Simulation summary

DFT-PBEsol run on AlBAs2 (space group P-4m2), +1% uniaxial strain along [100] finished: bulk modulus = 94 GPa
DFT-r2SCAN run on trigonal TiWN (space group P3m1) finished: bulk modulus = 276 GPa
DFT-PBEsol run on hcp Pb (space group P63/mmc) finished: bulk modulus = 47 GPa [lab value: bulk modulus = 46.63 GPa (hcp, high-pressure phase, extrapolated to zero pressure, diamond anvil XRD)]
PET-OMAD-S (machine-learned potential) run on tetragonal CaRh2Ge2 (space group I4/mmm) finished: bulk modulus = 109 GPa
PET-OMAD-S (machine-learned potential) run on wurtzite InSb finished: bulk modulus = 46 GPa [lab value: InSb (F-43m): bulk modulus = 46.2 GPa]
PET-OMAD-S (machine-learned potential) run on SrCa2NSb (space group P4/mmm) finished: bulk modulus = 55 GPa
PET-OMAD-S (machine-learned potential) run on rhombohedral KLaS2 (space group R-3m) finished: bulk modulus = 37 GPa
DFT-PBEsol run on trigonal Sc2GaN3 (space group P-3m1) finished: bulk modulus = 217 GPa